DFT results

[r²SCAN] interstitial-type H defect near the interface of a monoclinic ZrO2(001) layer on non-crystalline SiO2, 0.4 Å deep in the amorphous SiO2 measured from interface #1, number of bonds: 1 to O for charge +1 e, 2 to Zr for charge -1 e (remark: one site in one model; one charge is only metastable; the H stays a proton, with its electrons on the stack's own atoms; the same calculation in HSE06 missed its lab check): ε(+1/0) − E_VBM (monoclinic ZrO2) = 4.21 eV